{"formula": "Ni5B2", "sg": "C2/c", "xc": "DFT (r2SCAN)", "magnetic moment per atom [μB per atom]": 0.0}
{"formula": "CHf4S", "sg": "P63/mmc", "xc": "DFT (r2SCAN)", "magnetic moment per atom [μB per atom]": 0.0}
{"formula": "BaSrMg4Sb4", "sg": "P-3m1", "xc": "hybrid DFT (HSE06)", "magnetic moment per atom [μB per atom]": 0.0}
{"formula": "LiInF4", "sg": "Pbcn", "xc": "DFT (r2SCAN)", "magnetic moment per atom [μB per atom]": 0.0}
{"formula": "2H-SnS2", "sg": "P-3m1", "xc": "r2SCAN+rVV10", "magnetic moment per atom [μB per atom]": 0.0}
{"formula": "AcIn3Pd2", "sg": "Cmcm", "xc": "DFT (PBE)", "magnetic moment per atom [μB per atom]": 0.0}
{"formula": "N2STi2", "sg": "P-3m1", "xc": "DFT (r2SCAN)", "magnetic moment per atom [μB per atom]": 0.0}
{"formula": "BaPtP", "sg": "P213", "xc": "DFT (r2SCAN)", "magnetic moment per atom [μB per atom]": 0.0}